{"formula": "porous methylated silica glass (SiCOH) containing two CH3 groups per three Si (modeled by Si27C18O45H54)", "case": "reaction Si-O + H2 → Si-H + H-O of one molecule with one Si-O bond, site selected as typical, Si–O distance 1.63 Å, first shell of 3 O and 1 C for the attacked Si and 2 Si for the leaving O, Si–O–Si = 133°", "xc": "rev-vdW-DF2 on r2SCAN+rVV10 geometries", "remark": "barely checked against measurements; the glass is a bond-switching model; probably about 0.2 eV too low, to judge by coupled cluster on molecules", "transition-state energy (relative to the free gas and the empty glass) [eV]": 2.63, "activation barrier (from the molecule's lowest state beside the bond) [eV]": 2.72}
{"formula": "monoclinic hafnium oxide", "case": "As at the Hf position, M_tot = 1 μ_B at q = 0, M_tot = 0 μ_B at q = -1", "xc": "HISS + one-dimensional multiphonon theory with HSE06 coupling", "remark": "one charge is never the lowest (negative U); the host also self-traps holes; other routes probably dominate; near or past the s-wave limit, so it only shows fast capture; such values missed their lab check badly, and real capture can be far faster", "direct multiphonon capture cross-section at 300 K (hole capture at charge -1) [cm²]": 7.2e-18}
{"formula": "CoSi2 (cobalt disilicide)", "sg": "Fm-3m", "case": "carbon atoms randomly occupying silicon lattice sites, concentration 18% on the silicon sublattice, 12.1 per 100 sites overall", "xc": "r2SCAN on PBEsol geometries", "remark": "the lattice partly rebuilt itself on relaxing; not fully relaxed", "rough share of the projected density of states at the Fermi level (on Co) [%]": 80, "rough share of the projected density of states at the Fermi level (on Si) [%]": 15, "rough share of the projected density of states at the Fermi level (on C) [%]": 5}
{"formula": "fluorinated monoclinic HfO2(-111), with 18.3 F per nm²", "case": "reaction Hf* + 4 F* + 3 HCOOH(g) → Hf vacancy + HfF(HCOO)3(g) + 3 HF(g) at a top Hf atom (originally bonded to already come out onto the surface, 6.3 Å from its site, and has 6 F), in a rebuilt form of the surface, 1.31 nm² cell", "xc": "HSE06-D3(BJ)//r2SCAN+rVV10", "remark": "r2SCAN+rVV10 missed its lab check on which materials etch; the surface has many rebuilt forms, and lower ones may exist; the surface is metastable, as it has a lower form", "overall reaction energy per atom removed [eV]": 3.12}
{"formula": "structurally distorted (100)-oriented cubic TaN with a bare surface", "case": "surface Ta atom (bonded to 5 N, and to F of the adsorbate; 0.5 Å below the adsorbate-free surface's top heavy atom; one of 2 alike) beside reacted F2 (split into 2 × F (on Ta)), adsorbed at a surface density of 0.65 × 10¹⁴ per cm²", "xc": "RPBE ΔSCF on r2SCAN+rVV10 geometries", "remark": "its lab check passed, but had no case like this; the thin slab distorts; the surface is metastable, as it has a lower form; the slab is probably too thin, so it may be 0.4 eV off; its calibration, in a metal, may not carry over; other products may be lower", "core-level Ta 4f7/2 binding energy (from the Fermi level, calibrated to one measured line) [eV]": 24.14}
{"formula": "rupture of the Si–Si bond in Si(SiH3)F2-SiH3 (a cluster representing silicon) by hydrolysis in aqueous medium with NH3 as promoter", "case": "1 M etchant, 3 more waters treated explicitly, associative channel, distinct from the lowest-lying path found", "xc": "LC-ωPBE-D3(BJ)/SMD//B3LYP-D4", "remark": "this method missed its lab check", "Gibbs energy barrier at 25 °C (largest rise from the reactants or any minimum reached first) [kJ/mol]": 65.0}
{"formula": "anatase TiO2(101) following replacement of oxygen by chlorine on the bare surface, 3.4 O/nm² removed and 2 Cl added per O", "case": "lateral cell area of 1.16 nm²", "xc": "r2SCAN+rVV10", "shift of the vacuum level from the unmodified surface (against the potential deep in the slab) [eV]": 1.25}
{"formula": "Cr(C6H5N3)(OH)(H2O)4²⁺ (aq)", "case": "octahedral, quartet, ligand bound by 1 ring N, protonated at ring N; ligand, in any protonation state: benzotriazole", "xc": "ωB97M-V/SMD//B3LYP-D4 with no outer waters", "Wiberg bond order from Cr to the ligand's ring N": 0.39, "Wiberg bond order from Cr to hydroxide": 0.71, "lowest Wiberg bond order from Cr to water": 0.25, "highest Wiberg bond order from Cr to water": 0.33}